First-principles data

Task: estimate the r²SCAN result for YIrF$_7$ (yttrium iridium fluoride) (space group #14).
Answer: hole mass (along b) 19 m_e

Task: estimate the r²SCAN result for Rh$_4$Pt$_2$Sn$_2$B (rhodium platinum tin boride) (space group #139).
Answer: mean Bader charge (Rh) -0.26 e, mean Bader charge (Pt) -0.64 e, mean Bader charge (Sn) 0.99 e and mean Bader charge (B) 0.34 e